DFT results

## Sc3S4 (P-1), Se substituting for S (Se_S) (4-fold site), 1-in-16 replacement
LDA results
density of states within about 0.4 eV of the Fermi level: 0.308 states/eV per atom

## NbSnPtS6 (P3m1), neutral Sn interstitial (Sn_i), supercell size: 36 atoms
r2SCAN+rVV10 results
density of states within about 0.4 eV of the Fermi level: 0.226 states/eV per atom

## PtNi3Al4 (I4/mmm), In substituting for Al (In_Al), 1-in-16 replacement
r2SCAN results
density of states within about 0.4 eV of the Fermi level: 0.427 states/eV per atom

## ReB2-type WB2 (P63/mmc), S substituting for B, 1 in 16
r2SCAN+rVV10 results
density of states within about 0.4 eV of the Fermi level: 0.232 states/eV per atom